Simulation summary

Q: What does r²SCAN+rVV10 give for rhombohedral Pd2Te3 (space group R-3m)?
A: The mean Bader basin volume (Pd) is 18.4 Å³ and the mean Bader basin volume (Te) is 26.2 Å³.

Q: What does r²SCAN+rVV10 give for tetragonal BaHfSe2S (space group P4/mmm)?
A: The mean Bader basin volume (Ba) is 28.5 Å³, the mean Bader basin volume (Hf) is 12.3 Å³, the mean Bader basin volume (Se) is 32.5 Å³ and the mean Bader basin volume (S) is 28.9 Å³.

Task: estimate the DFT (r2SCAN) result for monoclinic Rh6Ir2Cu (space group C2/m).
Answer: mean Bader basin volume (Rh) 13.6 Å³, mean Bader basin volume (Ir) 15.6 Å³ and mean Bader basin volume (Cu) 10.1 Å³

Task: estimate the r²SCAN+rVV10 result for monoclinic EuGdAgTe3 (space group P2_1/m).
Answer: mean Bader basin volume (Ag) 20.9 Å³, mean Bader basin volume (Eu) 22.0 Å³, mean Bader basin volume (Gd) 18.5 Å³ and mean Bader basin volume (Te) 41.2 Å³

Task: estimate the r²SCAN+rVV10 result for Ta2PtSe4S2 (space group C2/m).
Answer: mean Bader basin volume (Pt) 19.8 Å³, mean Bader basin volume (Ta) 12.6 Å³, mean Bader basin volume (Se) 25.2 Å³ and mean Bader basin volume (S) 22.7 Å³

Task: estimate the r²SCAN+rVV10 result for monoclinic RbPb2LaBr8 (space group P2/m).
Answer: mean Bader basin volume (Rb) 27.9 Å³, mean Bader basin volume (Pb) 26.2 Å³, mean Bader basin volume (La) 21.9 Å³ and mean Bader basin volume (Br) 42.7 Å³

Q: What does DFT (r2SCAN) give for tetragonal MgZrNi2 (space group P4/mmm)?
A: The mean Bader basin volume (Mg) is 6.0 Å³, the mean Bader basin volume (Zr) is 13.7 Å³ and the mean Bader basin volume (Ni) is 21.1 Å³.

Q: What does DFT (r2SCAN) give for trigonal AcPdPt2Ga2 (space group P-3m1)?
A: The mean Bader basin volume (Ac) is 24.6 Å³, the mean Bader basin volume (Pd) is 16.7 Å³, the mean Bader basin volume (Pt) is 24.7 Å³ and the mean Bader basin volume (Ga) is 13.4 Å³.

Q: What does DFT (r2SCAN) give for hexagonal BaSrReN3 (space group P6_3/mmc)?
A: The mean Bader basin volume (Ba) is 28.1 Å³, the mean Bader basin volume (Sr) is 17.5 Å³, the mean Bader basin volume (Re) is 21.7 Å³ and the mean Bader basin volume (N) is 19.2 Å³.

Task: estimate the DFT (r2SCAN) result for hexagonal PaPtCu (space group P6_3/mmc).
Answer: mean Bader basin volume (Pa) 19.2 Å³, mean Bader basin volume (Pt) 22.1 Å³ and mean Bader basin volume (Cu) 13.3 Å³

Q: What does DFT (r2SCAN) give for Mg3Zn3Al8 (space group Immm)?
A: The mean Bader basin volume (Mg) is 6.8 Å³, the mean Bader basin volume (Zn) is 20.0 Å³ and the mean Bader basin volume (Al) is 20.8 Å³.

Task: estimate the DFT (r2SCAN) result for hexagonal BaGeO3 (space group P-62m).
Answer: mean Bader basin volume (Ba) 26.8 Å³, mean Bader basin volume (Ge) 8.7 Å³ and mean Bader basin volume (O) 17.7 Å³

Q: What does r²SCAN+U give for monoclinic TlCuF5 (space group C2/c)?
A: The mean Bader basin volume (Tl) is 14.9 Å³, the mean Bader basin volume (Cu) is 8.8 Å³ and the mean Bader basin volume (F) is 15.2 Å³.

Task: estimate the DFT (r2SCAN) result for tetragonal Pd7GaP2Te2 (space group I4/mmm).
Answer: mean Bader basin volume (Pd) 17.0 Å³, mean Bader basin volume (Ga) 12.5 Å³, mean Bader basin volume (P) 16.5 Å³ and mean Bader basin volume (Te) 25.9 Å³

Q: What does r²SCAN+U+rVV10 give for rhombohedral K3Co2Br8 (space group R-3m)?
A: The mean Bader basin volume (K) is 23.2 Å³, the mean Bader basin volume (Co) is 13.2 Å³ and the mean Bader basin volume (Br) is 40.0 Å³.

Q: What does DFT (r2SCAN) give for HfGeS (space group P4/nmm)?
A: The mean Bader basin volume (Hf) is 13.0 Å³, the mean Bader basin volume (Ge) is 18.1 Å³ and the mean Bader basin volume (S) is 21.0 Å³.

Task: estimate the r²SCAN+rVV10 result for monoclinic Tl3Ce2BiSe6 (space group C2/m).
Answer: mean Bader basin volume (Tl) 31.3 Å³, mean Bader basin volume (Ce) 21.5 Å³, mean Bader basin volume (Bi) 24.1 Å³ and mean Bader basin volume (Se) 34.2 Å³

Task: estimate the DFT (r2SCAN) result for tetragonal Y3HfIr4 (space group P4/mmm).
Answer: mean Bader basin volume (Y) 13.7 Å³, mean Bader basin volume (Hf) 12.2 Å³ and mean Bader basin volume (Ir) 25.3 Å³

Q: What does DFT (r2SCAN) give for tetragonal Ru2TiAl (space group P4/mmm)?
A: The mean Bader basin volume (Ru) is 20.4 Å³, the mean Bader basin volume (Ti) is 8.8 Å³ and the mean Bader basin volume (Al) is 5.5 Å³.

Task: estimate the DFT (r2SCAN) result for tetragonal Ti4Cr4Si7 (space group I4/mmm).
Answer: mean Bader basin volume (Ti) 10.5 Å³, mean Bader basin volume (Cr) 10.9 Å³ and mean Bader basin volume (Si) 17.3 Å³

Task: estimate the r²SCAN+rVV10 result for In4BiTe2 (space group I41/amd).
Answer: mean Bader basin volume (In) 28.4 Å³, mean Bader basin volume (Bi) 35.5 Å³ and mean Bader basin volume (Te) 38.6 Å³

Q: What does r²SCAN+U+rVV10 give for monoclinic CsTlFe2Cl8 (space group C2/m)?
A: The mean Bader basin volume (Cs) is 38.6 Å³, the mean Bader basin volume (Tl) is 32.6 Å³, the mean Bader basin volume (Fe) is 11.2 Å³ and the mean Bader basin volume (Cl) is 33.3 Å³.

Q: What does DFT (r2SCAN) give for tetragonal Y2BiO2 (space group I4/mmm)?
A: The mean Bader basin volume (Y) is 14.4 Å³, the mean Bader basin volume (Bi) is 45.2 Å³ and the mean Bader basin volume (O) is 13.5 Å³.

Q: What does r²SCAN+rVV10 give for C6H9GdO9 (space group P21)?
A: The mean Bader basin volume (Gd) is 13.7 Å³, the mean Bader basin volume (H) is 4.8 Å³, the mean Bader basin volume (C) is 6.3 Å³ and the mean Bader basin volume (O) is 15.1 Å³.